DFT results

| crystal | symmetry | case | functional | highest local vibrational mode (LVM) frequency with only this atom allowed to move [cm^-1] | single-atom vibrational frequency along the axis of intermediate stiffness with all other atoms frozen [cm^-1] | Einstein-oscillator wavenumber ν̃_E for one atom vibrating along its axis of smallest force constant in an otherwise rigid lattice [cm^-1] |
|---|---|---|---|---|---|---|
| θ-Al2O3 | C2/m | nitrogen–magnesium complex (N(O)–Mg(Al)), charge +1, at a 3-fold site of O, C1 symmetry, atom: the defect's N, with 1 O and 2 Al as neighbours | r²SCAN | 807 | 632 | 389 |